DFT results

At the PW91 level, Ga substituting for Li in LiH (Fm-3m) (1 in 27) (remark: doubtful: it includes the strain energy of another functional's geometry) shows a ΔE_sub of 3.12 eV.